Calculated properties

Within r2SCAN+rVV10, monoclinic Ti7RuS24 (Cm, no. 8) is found to have a ρ_calc of 3.35 g/cm^3, an energy above the convex hull of competing phases of 55 meV/atom and an E_coh of 4.60 eV/atom.

Within r2SCAN+U, orthorhombic Ti2VO4 (010) (Fdd2, no. 43) is found to have a cation-site H2O adsorption energy of -1.16 eV, a cation-site CO adsorption energy of -1.40 eV and an adsorption energy difference (CO minus H2O) at a metal or metalloid cation site of -0.24 eV.

trigonal ZrTa2C3 (P-3m1, no. 164) was studied in r2SCAN, Reuss's bound at 300 K, where its r2SCAN-calculated K_Reuss at 300 K equals 291.8 GPa.

Within r2SCAN, trigonal Ta4CN (P-3m1, no. 164) is found to have a shear modulus of elasticity of 136 GPa and a Young's modulus of 351 GPa.

Within r2SCAN, hexagonal DyPt2In (0001) (P63/mmc, no. 194) is found to have a specific surface energy of 1.3 J m-2.

Within HSE06, monoclinic Ag2ZnSiTeS3 (Cm, no. 8) is found to have a theoretical minimum direct band gap of 1.78 eV and a theoretical band gap with SOC of 1.62 eV.

Within r2SCAN+rVV10, orthorhombic Mn2GeSe4 (Pnma, no. 62) is found to have a magnetization M of 0.0 Bohr magnetons per atom.

triclinic Fe3TiO6 (P1, no. 1) was studied in r2SCAN+U, where its theoretical electronic band gap equals 1.4 eV.

Within r2SCAN+rVV10, orthorhombic NdAsTe (210) (Pnma, no. 62) is found to have a specific surface energy of 0.9 J m-2.

Cd2ZnTe2Se (Cmc21) was studied in HSE06, where its theoretical minimum direct band gap equals 1.74 eV.

Within r2SCAN, trigonal Cu2Al3 (P-3m1, no. 164) is found to have a transport spin polarization (negative if minority spins dominate) of 0.00 %, an ω_p,min over all directions of 5.79 eV, a maximum plasma frequency over all directions of 6.42 eV, a resistivity–mean free path product of 14.0 10⁻¹⁶ Ω m², a resistivity × electron MFP, best axis of 13.3 10⁻¹⁶ Ω m² and a product of bulk resistivity and mean free path along the least favourable axis of 15.5 10⁻¹⁶ Ω m².

A dilute Pb dopant in tetragonal YZr2N3 (I4/mmm, no. 139) was studied in r2SCAN, where its enthalpy of solution of Pb equals 3.46 eV, its solution energy of Pb referenced to its chemical potential at saturation equals 3.46 eV and its volume change per Pb solute atom equals 10.9 Å^3.